When Mo4SOSe3Te3 (Pm, #6) is calculated with DFT-r2SCAN (remark: doubtful: it includes the strain energy of another functional's geometry), the energy of mixing from Mo4S2Se3Te3 and Mo4O2Se3Te3 in the Pm structure is 1.510 meV/atom.